Calculated properties

| Crystal | Space group | Case | Functional | Remark | Result |
|---|---|---|---|---|---|
| amorphous Ta₂O₅ with 4.7 OH/nm² | - | bis(ethylcyclopentadienyl)ruthenium adsorbed on a full inhibitor layer of butylphosphonic acid (bound by BuPO3H2 + OH* → PC4H10O3* + H2O; 4.7 per nm²), at a gas pressure of 10 Pa, in a 1.27 nm² simulation cell | transition-state theory on rev-vdW-DF2//r²SCAN+rVV10 | not checked against measurements; one patch of a glass that a learned potential made; the slab has a lower form; with estimated vibrations | log10(θ) at adsorption-desorption equilibrium for the intact molecule, 250 °C, reactions ignored -9.2 |
| H-containing amorphous SiBCN (8 at.% H, simulated as Si₂₈B₂₄N₅₄C₈H₁₀) | - | reaction B-N + H2 → B-H + H-N of one molecule with one B-N bond, for a typical B–N bond of 1.46 Å, with 2 N and 1 C neighbors on the attacked B and 2 B and 1 Si on the leaving N, whose other bonds make angles of 113° and 137° with this bond | rev-vdW-DF2 on r²SCAN+rVV10 geometries | barely checked against measurements; the glass is a bond-switching model; other bonds change too; this glass's gap and easiest reactions may be those of defects; probably about 0.2 eV too low, to judge by coupled cluster on molecules | energy of the transition state with respect to the separated reactants (free molecule and glass) 1.84 eV; energy barrier relative to the most stable pre-reaction complex at the bond 2.03 eV |
| single gas-phase pair of neutral O and Hf atoms | - | lowest-lying state found, central collision (b = 0), energy in the centre-of-mass frame | scalar-relativistic PBE0 | not checked against measurements; lacks spin-orbit coupling, which matters here | distance of closest approach at 1 eV 1.302 angstrom; distance of closest approach at 3 eV 1.272 angstrom; distance of closest approach at 10 eV 1.193 angstrom; distance of closest approach at 30 eV 1.058 angstrom; distance of closest approach at 100 eV 0.860 angstrom |
| reaction Rh(acac)(CO)2* + O* → Rh(acac)(CO)* + CO2* on Rh(111) | - | acac: acetylacetonate | r²SCAN+rVV10//rev-vdW-DF2 | the same calculation in rev-vdW-DF2 missed its lab check; the saddle is only one stage's, and another may be higher; DFT didn't follow the whole path; the slab's lower magnetic state isn't used | E_act vs. separately adsorbed reactants 1.29 eV |
| low-density a-InGaZnO₄ (ρ = 4.75 g/cm³) | - | O atom (bonded to 1 In and 2 Ga; 3.98 Å from the defect) at an O vacancy holding two H (charge +2; as one H on metal and a hydroxyl; the missing O was bonded to 2 In and 1 Ga; nearest metals Ga at 1.7 Å, In at 2.0 Å, In at 2.4 Å, Ga at 3.3 Å and Zn at 3.8 Å) | HSE06 on r²SCAN geometries | such values missed their lab check; a learned potential made the glass | ¹⁷O C_Q 5.30 MHz |
| (110) surface of silicon with every outermost atom terminated by a single hydrogen atom | - | etch step (*Si)(*SiH)SiF2 + HF(g) → (*SiH)SiF3 + *SiH (HF breaking the Si-Si back bond; once the site has reacted with 1 HF), simulation box with 1.25 nm² in-plane area | r²SCAN+rVV10 | not checked against measurements | adsorption energy of the pre-reaction complex (negative if exothermic) -0.30 eV; ΔE (separated reactants → product) -1.98 eV |
| a shorted capacitor of wurtzite Al0.67Sc0.33N (0001) between Mo(110) electrodes | - | 8 cation planes thick, ordered alloy with zigzag chains of the rarer cation, bcc Mo strained to fit the film, abrupt single-domain model, with 2/3 N added for each outermost cation at its top interface, at the top electrode | PBEsol with a finer k-mesh on r²SCAN+rVV10 geometries | the same calculation in r2SCAN+rVV10 missed its lab check; an electrode reconstructed; includes any change in the interface's bonding | n-type Schottky barrier for P away from the electrode relative to P toward it 0.12 eV |
| YSi | Cmcm, orthorhombic | V_Y-V_Si divacancy | RPBE + transition-state theory with r²SCAN vibrations | the same calculation in r2SCAN missed its lab check on diffusion in compounds; a lower path may exist | log10 of the defect diffusion coefficient along the a axis in cm²/s at 300 °C -16.5 |
| hydroxylated monoclinic ZrO2(-111), with 4.5 bridging OH per nm² | - | H2O adsorbed on a full inhibitor layer of butylphosphonic acid (bound by BuPO3H2 + OH* → PC4H10O3* + H2O; 4.5 per nm²), 1.33 nm² cell | ωB97M-V//r²SCAN+rVV10 | r2SCAN+rVV10 missed its lab check on layers' densities and losses; the reference surface relaxed to a lower form | molecular adsorption energy, E(surface + molecule) − E(surface) − E(molecule) -0.40 eV |
| (101) surface of α-cristobalite SiO₂ with 4.9 Q³ silanols/nm² | - | band of the symmetric Si-Cl stretch of Cl bonded to Si (mixed with the motion of the slab's own bonds; skeletal bend at Si bonded to three Cl and O; one mode per cell) at the reacting site after the step O-H* + Si(nPr)Cl3 → O-SiCl3* + C3H8, computational cell 1.6 nm² in area | DFT-PBEsol | such values missed their lab check in r2SCAN+rVV10; the product may have lower forms; less sure, as it couples to atoms that were held | harmonic frequency 442 cm-1 |
| tetragonal (P42/nmc) phase of Hf₀.₅Zr₀.₅O₂ doped with Fe on 12.5% of cation sites, with 3.12% of the O sites vacant for charge compensation | - | fully relaxed Hf₁₄Zr₁₄Fe₄O₆₂ supercell, one special quasi-random structure | r²SCAN+rVV10 | this method missed its lab check; the tetragonal cell is distorted, and is tetragonal only on average | ⟨ε^S⟩, static relative permittivity 26.2; smallest principal value of εr^S (static) 22.6; ε2^S (static, ε1^S ≤ ε2^S ≤ ε3^S, principal values) 27.4; largest principal static relative permittivity ε^S 28.6 |
| the transition state for diffusion of O into the Al(111) surface | - | 2.0 O atoms/nm², between its most stable site on the surface and that up to 2.15 Å deep | rev-vdW-DF2 | - | O vib. freq. (fixed host, lower of 2 modes ⊥ to path) 247 cm-1; O vibrational frequency (higher of two transverse modes, frozen lattice) 500 cm-1 |
| the reaction RuH(PF2)2(PF3)* → RuH(PF2)(PF3)* + PF2* on Ru(0001) | - | - | harmonic transition-state theory on r²SCAN+rVV10//rev-vdW-DF2 | the same calculation in rev-vdW-DF2 missed its lab check on barriers; an earlier saddle may be higher | base-10 logarithm of the forward reaction rate constant in s⁻¹ at 200 °C 6.8; base-10 logarithm of the forward reaction rate constant in s⁻¹ at 300 °C 7.8; base-10 logarithm of the forward reaction rate constant in s⁻¹ at 400 °C 8.5; log10 of the reverse rate coefficient in s⁻¹ per surface site at 300 °C, for unit coverages of the reacting species 9.4 |
| amorphous Ga-Zn-O with Ga:Zn = 1:2 | - | Ga atom (bonded to 4 O; 3.44 Å from the defect) at interstitial H (charge -1; as H on metal; nearest metals Zn at 1.6 Å, Zn at 1.7 Å, Zn at 2.9 Å, Ga at 3.0 Å and Zn at 3.2 Å) | DFT-r2SCAN | such values missed their lab check; a learned potential made the glass; usually not the lowest form at this charge | ⁷¹Ga quadrupolar coupling constant C_Q 15.8 MHz; electric field gradient asymmetry parameter 0.78 |
| single gas-phase pair of neutral B and Tc atoms | - | lowest state found, V(r)/(Z_1Z_2e²/4πε_0r) | scalar-relativistic r²SCAN | not checked against measurements; r2SCAN's free Tc atom has a configuration that isn't the lowest in CCSD(T) | screening function of the repulsive pair potential at 1.3 Å 0.000857; screening function of the repulsive pair potential at 1.4 Å -0.000489; screening function of the repulsive pair potential at 1.5 Å -0.00139 |
| amorphous oxide with a metal composition of In:Ga:Zn = 1:3:2 | - | metal with a share of the trapped electrons at an O vacancy holding one H (charge -1; with two electrons trapped on metals) | LAK ΔSCF on r²SCAN geometries | not checked against measurements; a learned potential made the glass; without the cell's charged background, about 0.2 eV higher per unit of positive charge; most sites may ionize in a larger cell; some sites include a lasting rearrangement of the glass; most sites are probably less stable than at charge +1 | Zn 2p binding energy minus its mean value in the defect-free film (averaged over 5 Zn sites) -0.30 eV; Zn 2p XPS binding-energy shift from the element's average in the defect-free film (lowest of 5 sites occupied by Zn) -0.91 eV; Zn 2p binding energy minus its mean over Zn atoms in the defect-free film, highest of 5 sites where the atom in question is Zn 0.27 eV |